HfNiCu4 (F-43m)
functional: r²SCAN
DOS at the Fermi level: 0.36 per eV per atom

Fe₂LaGeP (I4mm)
functional: r²SCAN
worst-axis ρ0λ: 46.4 ×10⁻¹⁶ Ω m²